Calculated properties

PET-OMat-S (machine-learned potential) run on W3MoGeSi7 in Pm, #6, ε_biax = -2% in the (010) plane finished: E_strain = 19.38 meV/atom, average in-plane normal stress (+ tensile, − compressive) = -11.69 GPa
PET-OMAD-S (machine-learned potential) run on β-quartz silica, -3% uniaxial deformation along [1-100] finished: E_strain = 4.427 meV/atom, tension-positive uniaxial stress = -3.328 GPa
PBEsol run on ordered Cd0.8Hg0.2Te in I-4, #82, ε_biax = -1% in the (001) plane finished: E_strain = 0.880 meV/atom, average in-plane normal stress (+ tensile, − compressive) = -0.412 GPa
Tersoff (force field) run on 18H-silicon carbide, ε_biax = +2% in the (11-20) plane finished: E_strain = 13.88 meV/atom, average in-plane normal stress (+ tensile, − compressive) = 10.63 GPa
PBE run on Ba2Ta2O7 in Imma, +2.25% biaxial strain in the (010) plane finished: E_strain = 10.32 meV/atom, average in-plane normal stress (+ tensile, − compressive) = 4.941 GPa
PET-OMat-S+D3(BJ) (machine-learned potential) run on HfGe2TiO8 in Pmm2, +3% uniaxial strain along [010], other dimensions held finished: E_strain = 6.475 meV/atom, tension-positive uniaxial stress = 5.987 GPa
PBEsol run on Ba5Bi3 in P6_3/mcm, #193, +2% uniaxial deformation along [1-100] finished: E_strain = 2.731 meV/atom, tension-positive uniaxial stress = 0.926 GPa
MACE-MPA-0 (machine-learned potential) run on wurtzite indium antimonide in P6_3mc, #186, ε_biax = +0.5% in the (11-20) plane finished: E_strain = 0.384 meV/atom, average in-plane normal stress (+ tensile, − compressive) = 0.342 GPa
PBE+D3(BJ) run on WMo3S8 in Imm2, -1.5% biaxial strain in the (010) plane finished: E_strain = 7.563 meV/atom, average in-plane normal stress (+ tensile, − compressive) = -4.546 GPa
PBE+D3(BJ) run on zirconium diselenide in P-3m1, #164, -1% uniaxial deformation along [1-100] finished: E_strain = 0.939 meV/atom, tension-positive uniaxial stress = -1.082 GPa
PBEsol run on cubic cesium lead fluoride in Pm-3m, #221, ε_biax = -0.75% in the (001) plane finished: E_strain = -0.114 meV/atom, average in-plane normal stress (+ tensile, − compressive) = -0.941 GPa
EAM (force field) run on γ-titanium aluminide in P4/mmm, #123, +1% uniaxial deformation along [100] finished: E_strain = 0.875 meV/atom, tension-positive uniaxial stress = 1.643 GPa